Formula & Symmetry & Functional & Result \\
\hline
rhombohedral MgHg$_2$Cd$_2$Te$_5$ (11$\bar{2}$0) surface & R3m & r²SCAN+rVV10 & VBM depth below vacuum 5.35 eV \\
orthorhombic Ca$_2$SiSe$_4$ & Pnma & r2SCAN & net magnetic moment μ 0.00 Bohr magnetons per atom \\
tetragonal CdSn$_2$As$_2$ & I4$_1$/amd & r²SCAN+rVV10 & redness minus yellowness (a* − b*) 8.0 \\
Ag2MgGeSe4 & I-4 & r2SCAN & κ$_{ph}$,a (300 K, r2SCAN BTE) 0.53 W/m·K; lattice contribution to the thermal conductivity along b at 300 K (Boltzmann transport, r2SCAN meta-GGA) 0.53 W/m·K; c-axis lattice thermal conductivity at 300 K from the Boltzmann transport equation with r2SCAN 0.45 W/m·K; Λ at κ$_{cum}$/κ$_L$ = 0.5 (r2SCAN phonon BTE, 300 K) 5.4 nm; average LTC at 300 K excluding isotope scattering, from r2SCAN Boltzmann transport calculations 0.51 W/m·K; four-phonon contribution to the total scattering rate of heat-carrying phonons at 300 K (BTE, r2SCAN) 34.4 % \\